According to RPBE//rev-vdW-DF2, the surface reaction Ta(CH3C(CH2)CH3)F4(ads) → TaF4(ads) + CH3C(CH2)CH3(ads) on Al-terminated Al3Ta(110) (remark: the barrier may be too low, as DFT didn't follow the whole path) has an activation barrier from the adsorbed reactant of 0.87 eV.
At the r2SCAN+rVV10 level, rock salt GaN with Y on 8.33% of the cation sites (stress-free, one quasi-random Ga44Y4N48 cell) shows an effective coordination number of Ga of 5.8, a mean bond length of Ga of 2.116 Å, an effective coordination number of Y of 6.0, a mean bond length of Y of 2.291 Å, an effective coordination number of N of 5.8 and a mean bond length of N of 2.127 Å.
According to DD-PBE0 on HSE06 geometries, N on O's site next to a vacancy of Zn in InGaZnO4 [P2/m] (Ga and Zn ordered in rows, charge -2, spin 1/2, on the O site with 2 Ga and 2 Zn at a mean 2.03 Å, about Cs symmetry, nucleus: O with 1 Zn at 2.13 Å and 3 In at 2.14 Å, 2.9 Å from the atom with the most spin) has an isotropic ¹⁷O hyperfine coupling a of -6.69 MHz, an axial ¹⁷O hyperfine coupling b (A∥ = a + 2b) of -2.88 MHz, a quadrupole coupling eQVzz/h of ¹⁷O of 1.24 MHz and a net spin on the atom (in its Voronoi cell) of 0.014 electrons.
At the ωB97M-V/C-PCM//B3LYP-D4 level, the hydrolysis of the Si–Cl bond of SiCl3-Cl in water (3 further explicit waters, in pure water, associative path) (remark: this method missed its lab check) shows a Gibbs energy of the product complex relative to the separated reactants (25 °C) of -26.1 kJ/mol.
According to scalar-relativistic r2SCAN, a neutral Rb atom interacting with a neutral Bi atom in vacuum (lowest electronic state found) has a highest occupied orbital energy (1.4 Å apart) of -3.88 eV, a highest occupied orbital energy (1.5 Å apart) of -3.83 eV, a highest occupied orbital energy (1.6 Å apart) of -3.78 eV, a highest occupied orbital energy (1.8 Å apart) of -3.69 eV, a highest occupied orbital energy (2 Å apart) of -3.62 eV and a highest occupied orbital energy (2.2 Å apart) of -3.54 eV.
At the PBE0-D3(BJ)//ωB97X-D3(BJ) level, the I⁻ + MoO2⁺ ion-pair channel of gas-phase MoO2I under electron impact (remark: not checked against measurements) shows a thermochemical threshold energy at 0 K of 8.92 eV.
At the ωB97X-D3(BJ) level, the gas-phase oxidative addition Mo(C6H6)(CO)2 + NH3 → MoH(C6H6)(NH2)(CO)2 shows a Hirshfeld charge on the Mo in the first reactant of 0.32 e, a N-H distance (reacting bond in the second reactant) of 1.01 Å, a N-H Mayer bond order (reacting bond in the second reactant) of 1.00 and a Hirshfeld charge on the N in the second reactant of -0.33 e.
At the r²SCAN level, bulk GaN (P63mc) in which magnesium occupies 6.25% of the gallium positions (impurity density 2.7×10²¹ cm⁻³) (periodic array of neutral dopants, at the undoped r2SCAN lattice, no spin-orbit coupling) (remark: not checked against measurements) shows a magnetic moment per dopant of 0.38 μB, a magnetic moment on Mg of 0.01 μB and a magnetic moment on Mg's neighbors of 0.22 μB.
According to HSE06, a Si dangling bond (backed by three Si, a centre of the Pb family) near the interface of SiO2/Si(110) (0.9 Å into the Si from interface 1, total charge 0, reaction: Si• + NH3 → Si-NH2 + H) (remark: one path at one site in one model; the released atom ends up bonded, not free; an end point may not be fully relaxed; more than one step, with one saddle converged; the path dips below its start; not checked against measurements) has a forward barrier of 0.80 eV.
According to r²SCAN, Ti-doped tetragonal ZrO2 (P42/nmc) with 6.25% of the cation sites substituted (clamped to the polar phase's (111) plane at -3% biaxial strain, in its own lowest orientation, one quasi-random Zr30Ti2O64 cell) (remark: the same calculation in r2SCAN+rVV10 missed its lab check; the tetragonal cell is distorted, and is tetragonal only on average) has a mean static permittivity (at fixed strain) of 36.5, a static permittivity normal to the film (at fixed strain, with its fourfold axis at about 55° to the film's normal) of 38.7, a lowest principal static permittivity (at fixed strain) of 16.8, a middle principal static permittivity (at fixed strain) of 41.7 and a highest principal static permittivity (at fixed strain) of 51.0.
According to transition-state theory on optB88-vdW//r2SCAN+rVV10, HfCl4 adsorbed on a full inhibitor layer of aniline (bound by aniline + OH* → C6H6N* + H2O; 2.7 per nm²), less one molecule per cell, on native oxide of molybdenum, modeled as amorphous MoO3 with 4.1 OH per nm² (1.46 nm² cell, gas at 10 Pa) (remark: not checked against measurements; one patch of a glass that a learned potential made; with estimated vibrations) has a log10 of the equilibrium fractional coverage by the intact molecule, ignoring reactions (250 °C) of -0.4.
At the r2SCAN+rVV10 level, the etch step (*Si)2(*SiH)SiF + HF(g) → (*Si)(*SiH)SiF2 + *SiH (HF breaking the Si-Si back bond; biaxially strained by +2%) on dimerized Si(100)-(2×1) with one terminal Si-H bond per dimer atom (1.23 nm² cell) shows a zero-point correction to the activation barrier (from the adsorbed state) of -0.12 eV, a zero-point correction to the transition-state energy (relative to the separated reactants) of -0.05 eV, a zero-point correction to the adsorption energy before reaction of 0.07 eV and a zero-point correction to the reaction energy (from the separated reactants to the product) of 0.03 eV.
According to transition-state theory on optB88-vdW//r2SCAN+rVV10, the reaction N-H* + Hf(OtBu)4 → N-Hf(OtBu)3* + tBuOH (Hf(OtBu)4 = tetrakis(tert-butoxo)hafnium) at a full inhibitor layer of acetylacetone (enol) (bound by Hacac + NH2* → C5H7O2* + NH3; 3.4 per nm²), less one molecule per cell, on non-crystalline Si3N4 with 4.3 surface NH2 and 4.3 surface NH per square nanometer (1.16 nm² cell, gas at 10 Pa) (remark: not checked against measurements; a higher saddle may lie on the way; crowded by its periodic images; its edge-sharing tetrahedra may be unusually reactive; one patch of a glass that a learned potential made; the slab has a lower form; with estimated vibrations) has a log10 of the net rate per site in s⁻¹, ignoring competing reactions (150 °C) of -33.9, a log10 of the net rate per site in s⁻¹, ignoring competing reactions (250 °C) of -28.1 and a log10 of the net rate per site in s⁻¹, ignoring competing reactions (350 °C) of -24.7.
At the r2SCAN-D4//ωB97X-D3(BJ) level, gaseous InCl2(PH3) (name: dichloro(phosphine)indium) (remark: not checked against measurements) shows a vertical ionization energy of 8.10 eV, an adiabatic ionization energy of 7.09 eV, a vertical electron affinity of 1.99 eV, an adiabatic electron affinity of 2.87 eV and an anion vertical detachment energy of 3.49 eV.
According to ωB97M-V//r2SCAN+rVV10, atomic N/GaN(10-10), clean surface (coverage 1.01 per nm², reacted: N2 (with N from the surface, unbound)) (remark: not checked against measurements; other products may be lower) has a reactive adsorption energy from the gas (negative if exothermic) of -3.43 eV.
At the PBEsol level, polar orthorhombic (Pca21) ZrO2 with Ga on 3.12% of the cation sites and Nb on 3.12% of the cation sites (stress-free, one quasi-random Zr30GaNbO64 cell, uniform polarization reversal through the tetragonal structure) (remark: not checked against measurements) shows a switching barrier of 28.0 meV per formula unit, an energy of the reversed state relative to the start, with the dopants left in place of 0.0 meV per formula unit and a spontaneous polarization (half the charge switched along c) of 52.1 μC/cm².
At the r2SCAN ΔSCF on r2SCAN+rVV10 geometries level, an O atom (bonded to C and Si; one of 4 alike) of gaseous tetraethoxysilane (Si(OEt)4) (isolated molecule) shows a core-level O 1s binding energy (from the vacuum level, calibrated to one measured line) of 537.56 eV, a core-level O 1s binding-energy shift (relative to O bonded to 2 H in gaseous H2O) of -2.34 eV, an initial-state part of the O 1s shift (relative to O bonded to 2 H in gaseous H2O) of -0.45 eV and a final-state (screening) part of the O 1s shift (relative to O bonded to 2 H in gaseous H2O) of -1.89 eV.
According to scalar-relativistic r2SCAN, a neutral N atom interacting with a neutral Cd atom in vacuum (lowest electronic state found, spin-unrestricted) has an expectation value of S² (0.45 Å apart) of 0.76, an expectation value of S² (0.5 Å apart) of 0.76, an expectation value of S² (0.6 Å apart) of 0.76, an expectation value of S² (0.7 Å apart) of 0.76, an expectation value of S² (0.8 Å apart) of 0.75 and an expectation value of S² (0.9 Å apart) of 0.75.
According to r2SCAN with spin–orbit coupling, TaRuB [Pmma] (r2SCAN structure, axes b < c < a) has a ballistic conductance per area (across the (001) plane) of 0.199 ×10¹⁵ S/m², a ballistic conductance per area (across the (100) plane) of 0.374 ×10¹⁵ S/m², a ballistic conductance per area (across the (010) plane) of 0.880 ×10¹⁵ S/m², a ballistic conductance per area (across the (110) plane) of 0.852 ×10¹⁵ S/m², a ballistic conductance per area (across the (101) plane) of 0.268 ×10¹⁵ S/m² and a ballistic conductance per area (across the (011) plane) of 0.790 ×10¹⁵ S/m².
At the ωB97X-D3(BJ) level, an intermediate in the gas-phase ligand-exchange reaction MoO2Br2 + AlI3 → MoO2BrI + AlBrI2 (singlet, with both the old and the new bonds) shows a Mo-Br distance (bond that the reaction breaks) of 2.70 Å, a Mo-Br Mayer bond order (bond that the reaction breaks) of 0.57, a Al-I distance (bond that the reaction breaks) of 2.59 Å, a Al-I Mayer bond order (bond that the reaction breaks) of 0.67, a Mo-I distance (bond that the reaction forms) of 2.77 Å and a Mo-I Mayer bond order (bond that the reaction forms) of 0.77.
At the HSE06 + transition-state theory with a kT/h prefactor level, a normal In-O bond near the amorphous SiO2/amorphous InGaZnO4 interface (model 2) (0.4 Å into the amorphous SiO2 from interface 1, total charge 0, reaction: In-O + HF → In-F + H-O) (remark: one path at one site in one model; the bonds that change differ from those named; not checked against measurements) shows a log10 of the zero-point-corrected forward rate per second (at 125 °C) of -4.9 and a log10 of the zero-point-corrected forward rate per second (at 400 °C) of 2.6.
At the rev-vdW-DF2 level, the reaction Ti(CH3NCH2)(N(CH3)2)* → Ti(N(CH3)2)* + CH3NCH2* on Al-terminated γ-TiAl(110) shows a Ti-N distance in the transition state (breaking bond) of 3.69 Å, a magnitude of the transition state's imaginary frequency (rigid slab) of 34 cm-1, a net Bader charge on the adsorbate in the transition state of -1.46 e and a zero-point correction to the forward barrier of -0.02 eV.
At the ωB97M(2)//PBE0-D3(BJ) level, the gas-phase reaction BiH2Me → BiH + CH4 (remark: not checked against measurements; the products need a change of spin) shows an activation enthalpy at 298 K (one step) of 151.8 kJ/mol.
According to RPBE ΔSCF on r2SCAN+rVV10 geometries, a Mo atom (bonded to 2 O and 2 Cl, and to 3 Co and 2 Si of the surface) of intact adsorbed MoO2Cl2 on bare CoSi2(111), ending in a Si-Co-Si trilayer (coverage 0.91 per nm²) (remark: its lab check passed, but had no case like this; partly dissociated, with a bond stretched by over 18%; its calibration, in a metal, may not carry over; less sure for a transition metal in a compound) has a core-level Mo 3d5/2 binding energy (from the Fermi level, calibrated to one measured line) of 228.48 eV.